formula; symmetry; theory; remark; result
Y3CoO6; Cmc21; r2SCAN+rVV10; or more; "maximum directional electron effective mass 50 m_0; hole effective mass in the heaviest direction 50 m_0"
NaNbO2F2; #14; r2SCAN+rVV10; or more; "maximum directional electron effective mass 50 m_0; hole effective mass in the heaviest direction 50 m_0"
BaHfN2; #129; r2SCAN; or more; maximum directional electron effective mass 50 m_0